Simulation summary

- NaFeI4 (#82): r2SCAN+U+rVV10 distance to the next valence band of its spin 0.00 eV
- SrPuF5 (#15): r2SCAN distance to the next valence band of its spin 0.40 eV
- BaY2CuO5 (Pnma): r2SCAN distance to the next valence band of its spin 0.00 eV
- Sm3MnGaS7 (P63): r2SCAN distance to the next valence band of its spin 0.00 eV
- Ba2SmMoO6 (#2): r2SCAN+U distance to the next valence band of its spin 1.66 eV
- Rb2KUSe4 (P2/m): r2SCAN+rVV10 distance to the next valence band of its spin 0.16 eV
- Li8NpSe6 (#148): r2SCAN distance to the next valence band of its spin 0.00 eV
- CuTiF6 (P-1): r2SCAN distance to the next valence band of its spin 0.82 eV